{"compound": "Ti₃GaN", "space_group": "P4/mbm, #127", "system": "(101) slab, film 13.5 angstroms in thickness", "method": "PBEsol", "density of states within about 0.2 eV of the Fermi level [states/eV per atom]": 0.875}
{"compound": "PtPd3Ni4", "space_group": "I4/mmm", "system": "(100) surface, 5.7 Å film", "method": "r2SCAN+rVV10", "density of states within about 0.2 eV of the Fermi level [states/eV per atom]": 0.898, "spin polarisation near the Fermi level [%]": -70.13, "largest spin moment on one atom [μB]": 1.218}
{"compound": "La₈AuZn₂", "space_group": "C2/m, #12", "system": "(010) slab, film 7.8 angstroms in thickness", "method": "PBEsol", "density of states within about 0.2 eV of the Fermi level [states/eV per atom]": 1.435}
{"compound": "TaPtSe₃Te", "space_group": "Cm, #8", "system": "sheet, 2L", "method": "HSE06+D3(BJ)", "density of states within about 0.2 eV of the Fermi level [states/eV per atom]": 0.463}